DFT results

Compound & Case & Theory & Remark & Result \\
\hline
conversion of adsorbed CH$_3$C(CH$_2$)CH$_2$ and adsorbed oxygen into adsorbed CH$_3$C(CH)CH$_2$ and adsorbed OH on Mo(110) & - & RPBE//rev-vdW-DF2 & not checked against measurements & reaction energy with each species adsorbed separately 0.74 eV \\
amorphous SiO2 with 4.1 OH per nm² & reaction [C2H3O2]* + AlMe3 → Me* + [C2H3O2]AlMe2 (AlMe3 = trimethylaluminium) at a full inhibitor layer of acetic acid (bound by AcOH + OH* → C2H3O2* + H2O; 3.4 per nm²), 1.45 nm² cell, gas at 10 Pa & transition-state theory on HSE06-D3(BJ)//r2SCAN+rVV10 & not checked against measurements; from a constrained structure, not a true saddle; one patch of a glass that a learned potential made; the slab has a lower form; with estimated vibrations & log₁₀ of the net reaction rate per surface site (s⁻¹) at 150 °C, side reactions ignored -2.4; log₁₀ of the net reaction rate per surface site (s⁻¹) at 250 °C, side reactions ignored -2.2; log₁₀ of the net reaction rate per surface site (s⁻¹) at 350 °C, side reactions ignored -2.1 \\